{"compound": "HfIr2Cu", "space_group": "P4/mmm", "method": "PBEsol", "Debye temperature Θ_D from the average sound velocity [K]": 345.4}
{"compound": "CaPbSSe", "space_group": "P4mm", "method": "PBEsol", "Debye temperature Θ_D from the average sound velocity [K]": 262.8}
{"compound": "AgBiSr2", "space_group": "Fm-3m", "method": "N12", "Debye temperature Θ_D from the average sound velocity [K]": 195.9}
{"compound": "CdAlPS", "space_group": "R3m", "method": "r2SCAN", "Debye temperature Θ_D from the average sound velocity [K]": 350.7}
{"compound": "BaIr2Ga5", "space_group": "Immm", "method": "PBEsol", "Debye temperature Θ_D from the average sound velocity [K]": 241.2}
{"compound": "CdCu2Se3SiTe", "space_group": "Cm", "system": "0.5 GPa", "method": "PBEsol", "Debye temperature Θ_D from the average sound velocity [K]": 242.2}
{"compound": "ordered Mo2Si0.5Ge0.5", "space_group": "Pmc2_1", "method": "r2SCAN", "Debye temperature Θ_D from the average sound velocity [K]": 349.5}
{"compound": "CuRh", "space_group": "I4_1/amd", "method": "optPBE-vdW", "Debye temperature Θ_D from the average sound velocity [K]": 355.1}
{"compound": "MnGe4", "space_group": "Fmmm", "method": "MACE-MPA-0 (machine-learned potential)", "Debye temperature Θ_D from the average sound velocity [K]": 292.6}
{"compound": "InAl3N4", "space_group": "R3m", "method": "PBEsol", "Debye temperature Θ_D from the average sound velocity [K]": 662.4}
{"compound": "AgCu8", "space_group": "R-3", "method": "PET-OMat-S (machine-learned potential)", "Debye temperature Θ_D from the average sound velocity [K]": 299.4}
{"compound": "AgAlCd2Se4", "space_group": "I-42m", "method": "PBEsol", "Debye temperature Θ_D from the average sound velocity [K]": 199.5}
{"compound": "Cd2ZnC10N4O8H14Cl4", "space_group": "P-1", "method": "r2SCAN", "Debye temperature Θ_D from the average sound velocity [K]": 264.3}
{"compound": "MgCd3Zn2S6", "space_group": "P3m1", "system": "on the lattice of MgCd3Zn2Se6", "method": "PBEsol", "Debye temperature Θ_D from the average sound velocity [K]": 267.5}
{"compound": "B2FeW", "space_group": "Pnma", "method": "PET-OMat-S (machine-learned potential)", "Debye temperature Θ_D from the average sound velocity [K]": 620.9}
{"compound": "potassium cyanide", "space_group": "Pmmn", "method": "HSE06", "Debye temperature Θ_D from the average sound velocity [K]": 229.7, "measured": "KCN (NaCl structure, Fm-3m): Debye temperature = 123 K (from elastic constants, from measured elastic constants)"}
{"compound": "ordered Cd0.25Mg0.5Zn0.25S", "space_group": "P3m1", "method": "AM05", "Debye temperature Θ_D from the average sound velocity [K]": 293.1}
{"compound": "CV2", "space_group": "P-3m1", "method": "HSE06", "Debye temperature Θ_D from the average sound velocity [K]": 558.9, "measured": "VC0.5 (alloy, orthorhombic, Pbcn): Debye temperature = 490 K (calorimetric)"}
{"compound": "SiGe", "space_group": "Pmma", "method": "GFN1-xTB (tight binding)", "Debye temperature Θ_D from the average sound velocity [K]": 381.6}
{"compound": "AlCsTe2", "space_group": "C2/c", "method": "HSE06", "Debye temperature Θ_D from the average sound velocity [K]": 106.8}
{"compound": "AgAu4Ga", "space_group": "Cmmm", "system": "at the lattice parameters of Au4CuGa", "method": "r2SCAN", "Debye temperature Θ_D from the average sound velocity [K]": 158.3}
{"compound": "Fe3Hf4Rh", "space_group": "P4/mmm", "method": "r2SCAN", "Debye temperature Θ_D from the average sound velocity [K]": 312.8}
{"compound": "CoSbTi2", "space_group": "P2_1/m", "method": "r2SCAN", "Debye temperature Θ_D from the average sound velocity [K]": 384.8}
{"compound": "C2TaW", "space_group": "Imm2", "system": "at the lattice parameters of TaWN2", "method": "r2SCAN", "Debye temperature Θ_D from the average sound velocity [K]": 589.6}